Formula & System & Method & Remark & Segregation energy at the most stable site, relative to the most stable site in bulk Cu (negative = bound) [eV] \\
\hline
S solute at the Σ13(431)[-111] symmetric tilt grain boundary of fcc Cu & solute coverage of 1.02 nm⁻² & DFT-PBEsol & the same calculation in r2SCAN missed its lab check & -1.01 \\